{"formula": "tetragonal FeMoV4", "sg": "P4/mmm, No. 123", "xc": "r²SCAN", "electrons per atom (filled shells, V 3d)": 3.9, "band centre from the Fermi level (filled shells, V 3d) [eV]": -1.60, "electrons per atom (filled shells, Mo 4d)": 5.4, "band centre from the Fermi level (filled shells, Mo 4d) [eV]": -2.22, "electrons per atom (filled shells, Fe 3d)": 6.8, "band centre from the Fermi level (filled shells, Fe 3d) [eV]": -2.60}
{"formula": "MgAl2GeN4", "sg": "I-42m", "xc": "r²SCAN", "electrons per atom (filled shells, N 2p)": 4.6, "band centre from the valence band top (filled shells, N 2p) [eV]": -2.13}
{"formula": "LaZnAl3", "sg": "I-4m2", "xc": "r²SCAN", "electrons per atom (filled shells, Al 3p)": 2.4, "band centre from the Fermi level (filled shells, Al 3p) [eV]": -3.24}
{"formula": "C15H10Br2ClHgN3O", "sg": "P-1", "xc": "r²SCAN+rVV10", "electrons per atom (filled shells, N 2p)": 3.4, "band centre from the valence band top (filled shells, N 2p) [eV]": -5.20, "electrons per atom (filled shells, H 1s)": 0.7, "band centre from the valence band top (filled shells, H 1s) [eV]": -6.34, "electrons per atom (filled shells, Br 4p)": 5.5, "band centre from the valence band top (filled shells, Br 4p) [eV]": -2.03}
{"formula": "monoclinic C8H4Cu2IN5", "sg": "C2/c, No. 15", "xc": "r²SCAN+rVV10", "electrons per atom (filled shells, H 1s)": 0.7, "band centre from the valence band top (filled shells, H 1s) [eV]": -7.13, "electrons per atom (filled shells, I 5p)": 5.5, "band centre from the valence band top (filled shells, I 5p) [eV]": -2.69}
{"formula": "Hf4AuC2Sb", "sg": "P-6m2", "xc": "r²SCAN", "electrons per atom (filled shells, Sb 5s)": 1.5, "band centre from the Fermi level (filled shells, Sb 5s) [eV]": -10.32, "electrons per atom (filled shells, Sb 5p)": 3.4, "band centre from the Fermi level (filled shells, Sb 5p) [eV]": -4.02}
{"formula": "rhombohedral GaNb2C", "sg": "R-3m, No. 166", "xc": "r²SCAN", "electrons per atom (filled shells, Nb 4d)": 4.1, "band centre from the Fermi level (filled shells, Nb 4d) [eV]": -3.39, "electrons per atom (filled shells, Ga 4s)": 1.1, "band centre from the Fermi level (filled shells, Ga 4s) [eV]": -6.66, "electrons per atom (filled shells, Ga 4p)": 2.1, "band centre from the Fermi level (filled shells, Ga 4p) [eV]": -3.13}
{"formula": "orthorhombic CuCaBaGeSi2", "sg": "Fmmm, No. 69", "xc": "r²SCAN", "electrons per atom (filled shells, Ba 5p)": 6.0, "band centre from the Fermi level (filled shells, Ba 5p) [eV]": -13.53, "electrons per atom (filled shells, Cu 3d)": 9.8, "band centre from the Fermi level (filled shells, Cu 3d) [eV]": -3.36, "electrons per atom (filled shells, Ge 4s)": 1.5, "band centre from the Fermi level (filled shells, Ge 4s) [eV]": -8.69}
{"formula": "hexagonal WMnLa3O6S3", "sg": "P63/m, No. 176", "xc": "r²SCAN", "electrons per atom (filled shells, La 5d)": 1.2, "band centre from the valence band top (filled shells, La 5d) [eV]": -4.09, "electrons per atom (filled shells, La 4f)": 0.2, "band centre from the valence band top (filled shells, La 4f) [eV]": -3.08, "electrons per atom (filled shells, Mn 3d)": 5.3, "band centre from the valence band top (filled shells, Mn 3d) [eV]": -3.45}
{"formula": "monoclinic Fe3CaTl2F12", "sg": "C2/m, No. 12", "xc": "r²SCAN+U", "electrons per atom (filled shells, Tl 6s)": 1.9, "band centre from the valence band top (filled shells, Tl 6s) [eV]": -4.60, "electrons per atom (filled shells, Tl 6p)": 0.3, "band centre from the valence band top (filled shells, Tl 6p) [eV]": -5.13, "electrons per atom (filled shells, Fe 3d)": 5.7, "band centre from the valence band top (filled shells, Fe 3d) [eV]": -6.41}
{"formula": "tetragonal Sc4FeBr5", "sg": "P42/nnm, No. 134", "xc": "r²SCAN+rVV10", "electrons per atom (filled shells, Fe 3d)": 6.9, "band centre from the valence band top (filled shells, Fe 3d) [eV]": -1.26, "electrons per atom (filled shells, Sc 3d)": 1.8, "band centre from the valence band top (filled shells, Sc 3d) [eV]": -1.97, "electrons per atom (filled shells, Br 4p)": 5.4, "band centre from the valence band top (filled shells, Br 4p) [eV]": -5.01}
{"formula": "rhombohedral Pt3Cu3Te8", "sg": "R-3m, No. 166", "xc": "r²SCAN+rVV10", "electrons per atom (filled shells, Te 5p)": 4.3, "band centre from the Fermi level (filled shells, Te 5p) [eV]": -3.69}
{"formula": "tetragonal Al4Cr2Hf", "sg": "I4/mmm, No. 139", "xc": "r²SCAN", "electrons per atom (filled shells, Hf 5d)": 3.3, "band centre from the Fermi level (filled shells, Hf 5d) [eV]": -2.09, "electrons per atom (filled shells, Cr 3d)": 5.1, "band centre from the Fermi level (filled shells, Cr 3d) [eV]": -2.56, "electrons per atom (filled shells, Al 3p)": 2.3, "band centre from the Fermi level (filled shells, Al 3p) [eV]": -3.71}
{"formula": "triclinic C9H21Cl2N3OPt", "sg": "P-1, No. 2", "xc": "r²SCAN+rVV10", "electrons per atom (filled shells, N 2p)": 3.6, "band centre from the valence band top (filled shells, N 2p) [eV]": -6.28, "electrons per atom (filled shells, H 1s)": 0.6, "band centre from the valence band top (filled shells, H 1s) [eV]": -5.78, "electrons per atom (filled shells, Pt 5d)": 8.6, "band centre from the valence band top (filled shells, Pt 5d) [eV]": -1.64}
{"formula": "orthorhombic IrRuGe2", "sg": "Pmc21, No. 26", "xc": "r²SCAN", "electrons per atom (filled shells, Ru 4d)": 7.5, "band centre from the Fermi level (filled shells, Ru 4d) [eV]": -2.43, "electrons per atom (filled shells, Ir 5d)": 8.0, "band centre from the Fermi level (filled shells, Ir 5d) [eV]": -3.30, "electrons per atom (filled shells, Ge 4s)": 1.3, "band centre from the Fermi level (filled shells, Ge 4s) [eV]": -9.39}
{"formula": "EuRuOsP2", "sg": "I-4m2", "xc": "r²SCAN", "electrons per atom (filled shells, Eu 5d)": 1.7, "electrons per atom (filled shells, Eu 4f)": 6.8, "band centre from the Fermi level (filled shells, Eu 4f) [eV]": -0.46, "electrons per atom (filled shells, Ru 4d)": 7.4, "band centre from the Fermi level (filled shells, Ru 4d) [eV]": -3.09, "electrons per atom (filled shells, Os 5d)": 7.1}
{"formula": "tetragonal CuEuOSe", "sg": "P4/nmm, No. 129", "xc": "r²SCAN", "electrons per atom (filled shells, Eu 5d)": 1.2, "band centre from the Fermi level (filled shells, Eu 5d) [eV]": -3.45, "electrons per atom (filled shells, Eu 4f)": 6.4, "band centre from the Fermi level (filled shells, Eu 4f) [eV]": -1.00, "electrons per atom (filled shells, Cu 3d)": 9.7, "band centre from the Fermi level (filled shells, Cu 3d) [eV]": -2.20}
{"formula": "monoclinic Ag3Sb4Te8", "sg": "C2/m, No. 12", "xc": "r²SCAN+rVV10", "electrons per atom (filled shells, Ag 4d)": 9.9, "band centre from the Fermi level (filled shells, Ag 4d) [eV]": -4.22, "electrons per atom (filled shells, Sb 5s)": 1.9, "band centre from the Fermi level (filled shells, Sb 5s) [eV]": -9.09, "electrons per atom (filled shells, Sb 5p)": 2.8, "electrons per atom (filled shells, Te 5s)": 1.9}
{"formula": "tetragonal Re3Y2Si5", "sg": "P4/mnc, No. 128", "xc": "r²SCAN", "electrons per atom (filled shells, Y 4d)": 2.2, "band centre from the Fermi level (filled shells, Y 4d) [eV]": -3.00, "electrons per atom (filled shells, Re 5d)": 6.3, "band centre from the Fermi level (filled shells, Re 5d) [eV]": -2.84, "electrons per atom (filled shells, Si 3p)": 2.8, "band centre from the Fermi level (filled shells, Si 3p) [eV]": -4.11}
{"formula": "LiNb13O33", "sg": "C2/m", "xc": "r²SCAN", "electrons per atom (filled shells, Nb 4d)": 2.5, "band centre from the valence band top (filled shells, Nb 4d) [eV]": -3.94, "electrons per atom (filled shells, O 2p)": 4.8, "band centre from the valence band top (filled shells, O 2p) [eV]": -2.66}
{"formula": "tetragonal Sn3Pt4MgLa2", "sg": "P-4m2, No. 115", "xc": "r²SCAN", "electrons per atom (filled shells, La 5d)": 2.1, "band centre from the Fermi level (filled shells, La 5d) [eV]": -2.39, "electrons per atom (filled shells, La 4f)": 0.2, "band centre from the Fermi level (filled shells, La 4f) [eV]": -1.88, "electrons per atom (filled shells, Pt 5d)": 9.1, "band centre from the Fermi level (filled shells, Pt 5d) [eV]": -3.40}
{"formula": "triclinic C16H9BCl4F2N2O", "sg": "P-1, No. 2", "xc": "r²SCAN+rVV10", "electrons per atom (filled shells, C 2p)": 2.7, "band centre from the valence band top (filled shells, C 2p) [eV]": -5.38, "electrons per atom (filled shells, H 1s)": 0.7, "band centre from the valence band top (filled shells, H 1s) [eV]": -6.13, "electrons per atom (filled shells, B 2p)": 1.1, "band centre from the valence band top (filled shells, B 2p) [eV]": -7.28}
{"formula": "orthorhombic InCo2Sc", "sg": "Pmma, No. 51", "xc": "r²SCAN", "electrons per atom (filled shells, In 5p)": 2.6, "band centre from the Fermi level (filled shells, In 5p) [eV]": -3.02}
{"formula": "orthorhombic CoHPO3·H2O", "sg": "Pca21, No. 29", "xc": "r²SCAN+U+rVV10", "electrons per atom (filled shells, Co 3d)": 7.2, "band centre from the valence band top (filled shells, Co 3d) [eV]": -2.35, "electrons per atom (filled shells, H 1s)": 0.6, "band centre from the valence band top (filled shells, H 1s) [eV]": -6.01, "electrons per atom (filled shells, P 3p)": 1.4, "band centre from the valence band top (filled shells, P 3p) [eV]": -6.13}
{"formula": "monoclinic C4H5N3O4S", "sg": "P21/c, No. 14", "xc": "r²SCAN+rVV10", "electrons per atom (filled shells, N 2p)": 3.6, "band centre from the valence band top (filled shells, N 2p) [eV]": -5.55, "electrons per atom (filled shells, S 3p)": 3.8, "band centre from the valence band top (filled shells, S 3p) [eV]": -3.76}
{"formula": "monoclinic VTeF2", "sg": "P2/c, No. 13", "xc": "r²SCAN+U+rVV10", "electrons per atom (filled shells, V 3d)": 3.4, "band centre from the Fermi level (filled shells, V 3d) [eV]": -1.22, "electrons per atom (filled shells, Te 5s)": 1.9, "band centre from the Fermi level (filled shells, Te 5s) [eV]": -11.18, "electrons per atom (filled shells, Te 5p)": 4.0, "band centre from the Fermi level (filled shells, Te 5p) [eV]": -2.62}
{"formula": "tetragonal GaInCoLa2", "sg": "P4/mmm, No. 123", "xc": "r²SCAN", "electrons per atom (filled shells, In 5s)": 1.3, "band centre from the Fermi level (filled shells, In 5s) [eV]": -5.09, "electrons per atom (filled shells, In 5p)": 2.0, "band centre from the Fermi level (filled shells, In 5p) [eV]": -1.11, "electrons per atom (filled shells, Ga 4s)": 1.2, "band centre from the Fermi level (filled shells, Ga 4s) [eV]": -6.36}
{"formula": "tetragonal CrMoTa2", "sg": "P4/mmm, No. 123", "xc": "r²SCAN", "electrons per atom (filled shells, Ta 5d)": 3.9, "band centre from the Fermi level (filled shells, Ta 5d) [eV]": -2.14, "electrons per atom (filled shells, Mo 4d)": 5.4, "band centre from the Fermi level (filled shells, Mo 4d) [eV]": -2.08, "electrons per atom (filled shells, Cr 3d)": 5.2, "band centre from the Fermi level (filled shells, Cr 3d) [eV]": -1.52}
{"formula": "monoclinic PuRb2F7", "sg": "C2/c, No. 15", "xc": "r²SCAN+U", "electrons per atom (filled shells, F 2p)": 5.5, "band centre from the valence band top (filled shells, F 2p) [eV]": -1.64}
{"formula": "monoclinic Zr(C2O4)(OH)2", "sg": "C2/c, No. 15", "xc": "r²SCAN", "electrons per atom (filled shells, O 2p)": 4.8, "band centre from the valence band top (filled shells, O 2p) [eV]": -3.07}
{"formula": "monoclinic Na2MnPO4F", "sg": "P21/c, No. 14", "xc": "r²SCAN+U", "electrons per atom (filled shells, Mn 3d)": 5.2, "band centre from the valence band top (filled shells, Mn 3d) [eV]": -1.98, "electrons per atom (filled shells, P 3p)": 1.1, "band centre from the valence band top (filled shells, P 3p) [eV]": -5.90, "electrons per atom (filled shells, O 2p)": 5.1, "band centre from the valence band top (filled shells, O 2p) [eV]": -3.66}
{"formula": "CsTlRuF6", "sg": "Imm2", "xc": "r²SCAN", "electrons per atom (filled shells, Cs 5p)": 6.0, "band centre from the valence band top (filled shells, Cs 5p) [eV]": -7.21, "electrons per atom (filled shells, Tl 6s)": 1.9, "band centre from the valence band top (filled shells, Tl 6s) [eV]": -3.62, "electrons per atom (filled shells, Tl 6p)": 0.4, "band centre from the valence band top (filled shells, Tl 6p) [eV]": -4.54}